First-principles data

At the r2SCAN molecular dynamics level, the recoil ejection of AsH from the surface of OH,H-passivated GaAs(110) (1 OH per outermost Ga, 1 H per outermost As) (AsH with 3 As-Ga bonds to the surface given 8.669 eV of translational energy straight out along the normal, its As starting 2.08 Å under the highest atom, single run in a 1.35 nm² cell at 0 K) shows a perpendicular kinetic energy E_⊥ of AsH at 11.8 fs of 7.90 eV, a perpendicular kinetic energy E_⊥ of AsH at 23.8 fs of 6.38 eV, a perpendicular kinetic energy E_⊥ of AsH at 35.8 fs of 4.86 eV, a perpendicular kinetic energy E_⊥ of AsH at 51.66 fs of 3.54 eV, a perpendicular kinetic energy E_⊥ of AsH at 69.79 fs of 2.26 eV and a perpendicular kinetic energy E_⊥ of AsH at 93.94 fs of 1.47 eV.